Formula  Symmetry  Case  Theory  Result
SrSc2PbO6  P4/mmm  at 3 GPa  PW91  calculated E<sub>gap</sub> 0.00 eV
C15 TaCo2  Fd-3m  -  GGA-PBE  density of electronic states g(E) within roughly 0.2 eV on either side of the Fermi level 1.378 states/eV per atom; degree of spin polarisation around E<sub>F</sub> -24.17 %; largest single-site spin moment (m<sub>max</sub>) 0.404 Bohr magnetons
GaSc<sub>2</sub>YN<sub>4</sub>  C2/m  uniaxially strained by -3.6% along [001]  GGA-PBEsol  strain energy per atom 15.29 meV/atom; uniaxial stress (+ tensile, − compressive) -12.46 GPa
SnAu<sub>3</sub>  Fm-3m  -  r²SCAN  density of electronic states g(E) within roughly 0.2 eV on either side of the Fermi level 0.199 states/eV per atom; mean magnitude of the group velocity on the Fermi surface 11.51 10⁵ m/s